DFT results

r2SCAN gives a (001)-oriented surface of GaAu6Mg5 (No. 71) (13.9 Å slab) a work function of 4.1 eV.

r2SCAN+D3(BJ) gives Ga substituting for Al (GaAl) in AlCuTi (No. 74) (1 out of 12) a density of states within about 0.4 eV of the Fermi level of 0.507 states/eV per atom, a spin polarisation near the Fermi level of -0.19 %, a net spin moment of the cell of 15.77 μB and a largest spin moment on one atom of 1.081 μB.

r2SCAN gives a neutral missing Li atom (VLi) in Nb2LiO4 (No. 58) (28-atom supercell, referenced to the pure elements) (remark: doubtful: it includes the strain energy of another functional's geometry) a formation energy of 3.6 eV.

HSE06 predicts that a neutral native Ru interstitial (Ru_i) in RuCoSrGe2 (No. 119) (25-atom supercell, referenced to the pure elements) (remark: doubtful: it includes the strain energy of another functional's geometry) has a formation energy of 1.9 eV.

WC gives a (001)-oriented surface of Mo2TaTi (No. 63) (4.5 Å slab) (remark: doubtful: it includes the strain energy of another functional's geometry) a surface energy of 2.8 J/m².

MACE-MPA-0 (machine-learned potential) predicts that GaCuSi2O6 (No. 146) has a volume of 9 Å³ per atom.

HISS gives Ti substituting for Sc (TiSc) (next to 1 Pd, 4 Rh and 3 Zn) in ZnPdRh2Sc4 (No. 166) (1 out of 16) a density of states within about 0.4 eV of the Fermi level of 0.426 states/eV per atom.

LDA predicts that neutral Ti on the Al site (TiAl) (next to 8 Al and 4 Mo) in Al5MoTi2 (No. 123) (32-atom supercell, referenced to the pure elements) (remark: doubtful: it includes the strain energy of another functional's geometry) has a formation energy of -0.5 eV.

PET-OMAD-S (machine-learned potential) predicts that Ga2Al2B2As5P (C2) has a bulk modulus of 85 GPa.

SevenNet-l3i5+D3(BJ) (machine-learned potential) predicts that InSbSeTe2 (No. 166) has an elastic constant C44 of 17.96 GPa and a Poisson's ratio (Hill average) of 0.349.

HSE06 gives neutral S on the Se site (SSe) (site 1 of 3) in Ge2SSe (No. 156) (48-atom supercell, referenced to the pure elements) (remark: doubtful: it includes the strain energy of another functional's geometry) a formation energy of 0.0 eV.

PBEsol gives IrAg2F6 (No. 162) a density of states within about 0.4 eV of the Fermi level of 0.617 states/eV per atom, a spin polarisation near the Fermi level of -46.47 % and a largest spin moment on one atom of 0.522 μB.

PBEsol predicts that a neutral Hf vacancy (next to 6 C) in Hf3Zr3C4N2 (P-3m1) (36-atom cell, from the pure elements) has a formation energy of 8.7 eV.

r2SCAN+rVV10 gives a neutral missing Ga atom (VGa) (site 2 of 2) in GaInSb2 (No. 21) (36-atom supercell, referenced to the pure elements) a formation energy of 0.5 eV.

LDA gives a (001)-oriented surface of AlY3Se2 (No. 71) (6.3 Å slab) (remark: doubtful) a density of states within about 0.2 eV of the Fermi level of 0.560 states/eV per atom.

PBEsol gives V2La2SrBaO8 (No. 38) a volume of 13 Å³ per atom.